First-principles data

- RuTi (Pm-3m), O_{i} migration: r2SCAN+rVV10 on rescaled r2SCAN geometries (remark: not checked against measurements) migration barrier for diffusion in three dimensions (without zero-point energy) 1.89 eV, migration barrier for diffusion in three dimensions (with zero-point energy from r2SCAN) 1.88 eV
- RuSi (Pm-3m), Br migration by the interstitial mechanism, on the way Br takes a site of Si and pushes that atom out: DFT (r2SCAN) (remark: not checked against measurements; the small cell strains the interstitial, raising its energy; the small cell strains the saddle, raising its energy; the barrier differs much at the rougher settings that chose the path) migration barrier for diffusion in three dimensions (without zero-point energy) 1.19 eV, migration barrier for diffusion in three dimensions (with zero-point energy) 1.17 eV